Computed values

unsupported ultrathin film of alpha-phase Ga2O3 (corundum, R-3c) consisting of 6 cation layers parallel to (11-20), Miller indices referred to a 5.0 × 5.0 × 13.4 Å cell, 2 HF adsorbed per 39 Å² surface cell on each side by r2SCAN+rVV10 (remark: not checked against measurements) → avg. bond length of surface F (bound to 1 cation) 1.82 Å, Bader charge averaged over surface F atoms with 1 cation–F bond -0.76 e, average bond length d_avg of surface F coordinated to 2 metal atoms 1.96 Å, mean net Bader charge of surface F coordinated to 2 metal atoms -0.76 e, average bond length d_avg of surface O coordinated to 3 metal atoms 1.92 Å, mean net Bader charge of surface O coordinated to 3 metal atoms -1.26 e
slab model of the orthorhombic Pca21 ZrO2 (101) surface (free-standing, 8 cation layers), polar c axis, 1 O replaced by N on the positive surface and 1 by F on the negative surface per 37 Å² cell by r2SCAN+rVV10 (remark: not checked against measurements) → mean bond length of F bound to 1 cation (at the polarization's negative face) 1.92 Å, mean Bader charge of F bound to 1 cation (at the polarization's negative face) -0.71 e, average bond length d_avg of O coordinated to 3 metal atoms at the surface with negative polarization charge 2.13 Å, mean Bader charge on O atoms coordinated to 3 cations on the negatively poled surface -1.32 e
slab model of the orthorhombic Pca21 Hf0.5Zr0.5O2 (101) surface (free-standing, 8 cation layers), c-axis polarization, plane-by-plane Hf/Zr alternation, 2 extra F⁻ on the + surface and as many F in place of O on the − surface per 37 Å² cell by r2SCAN+rVV10 (remark: not checked against measurements; it may have no barrier to the lower form; only metastable) → mean bond length of F bound to 1 cation (at the polarization's negative face) 1.91 Å, mean Bader charge of F bound to 1 cation (at the polarization's negative face) -0.71 e, average bond length d_avg of O coordinated to 3 metal atoms at the surface with negative polarization charge 2.12 Å, mean Bader charge on O atoms coordinated to 3 cations on the negatively poled surface -1.31 e
slab model of the orthorhombic Pca21 HfO2 (011) surface (free-standing, 8 cation layers), polar axis: c, cell: 1x2 (74 Å²), positive face: F⁻ added, negative face: F replaces O, 1 of each per cell by r2SCAN+rVV10 (remark: not checked against measurements) → mean bond length of F bound to 1 cation (at the polarization's negative face) 1.91 Å, mean Bader charge of F bound to 1 cation (at the polarization's negative face) -0.70 e, average bond length d_avg of O coordinated to 2 metal atoms at the surface with negative polarization charge 2.00 Å, mean Bader charge on O atoms coordinated to 2 cations on the negatively poled surface -1.28 e, average bond length d_avg of O coordinated to 3 metal atoms at the surface with negative polarization charge 2.10 Å, mean Bader charge on O atoms coordinated to 3 cations on the negatively poled surface -1.30 e
free-standing wz-AlN(0001) (bulk space group P6_3mc, thickness of 3 cation layers), 2×2 slab, F⁻ on the positive side and H⁺ on the negative side, each at a coverage of 3 per 33 Å² by r2SCAN+rVV10 (remark: not checked against measurements) → mean bond length of F bound to 1 cation (at the polarization's positive face) 1.66 Å, mean Bader charge of F bound to 1 cation (at the polarization's positive face) -0.86 e, mean M–(μ_2-F) bond distance on the face with positive bound charge 1.91 Å, avg. Bader charge of F (CN = 2, +P surface) -0.89 e, mean M–(μ_4-N) bond distance on the face with positive bound charge 1.90 Å, avg. Bader charge of N (CN = 4, +P surface) -2.39 e